Simulation summary

We ran rev-vdW-DF2 on Ru(CO)4 adsorbed on Ru/Si-terminated CsCl-type RuSi(110) precovered with 6.2 CH3 per nm² (slab area 0.97 × 10⁻¹⁴ cm² per cell) (remark: the surface itself rearranges; an adsorbed state may be short-lived) and found that its shortest Ru-Si distance (adsorbate Ru, surface Si) is 2.52 angstrom, its minimum Ru-Ru bond length between adsorbate and surface is 2.85 angstrom, its shortest C-Ru distance (adsorbate C, surface Ru) is 2.02 angstrom, its longest Ru-C bond length in the adsorbate is 2.16 angstrom and its longest C-O bond length in the adsorbate is 1.18 angstrom.